Calculated properties

| formula | symmetry | system | theory | work function Φ [eV] |
|---|---|---|---|---|
| LaPd5 | P6/mmm | (11-20) surface | r²SCAN | 4.2 |
| (101̄2) ω-WB₂ surface | - | - | r²SCAN | 4.7 |
| (213̄0) hexagonal Ta₂Cr₃Si surface | P6₃/mmc, No. 194 | without spin polarization | r²SCAN | 4.1 |
| (011̄5) rhombohedral Hf₃Ti₂Al₃ surface | R3̄m, No. 166 | - | r²SCAN | 3.6 |
| (102) tetragonal Hf₅Si₄ surface | P4₁2₁2, No. 92 | - | r²SCAN | 4.0 |
| (010) monoclinic FeCoSi surface | C2/m, No. 12 | - | r²SCAN | 4.8 |
| Nb4NiGe | P4/mcc | (221) surface, no spin | r²SCAN | 4.1 |
| (111) orthorhombic LaGaTe₂ surface | Cmcm, No. 63 | - | r2SCAN+rVV10 | 3.3 |
| (101) tetragonal NbNi₂Al₅ surface | I4/mmm, No. 139 | without spin polarization | r2SCAN+rVV10 | 4.6 |
| (010) orthorhombic Hf₂Ni₂Si₃ surface | Cmcm, No. 63 | without spin polarization | r²SCAN | 4.4 |
| (101̄4) Nb₆Co₇ mu phase surface | - | - | r2SCAN+rVV10 | 4.0 |
| (101) tetragonal Cr₈Rh surface | I4/mmm, No. 139 | - | r²SCAN | 3.9 |
| Mn2Pt5Ge | Pbam | (100) surface | r2SCAN+rVV10 | 4.7 |
| (101̄1) rhombohedral Ga₃Se surface | R3̄m, No. 166 | - | r2SCAN+rVV10 | 4.4 |
| NiRu3 | P63/mmc | (10-11) surface, no spin | r²SCAN | 4.7 |
| BaNi2P2 | I4/mmm | (102) surface, no spin | r²SCAN | 3.8 |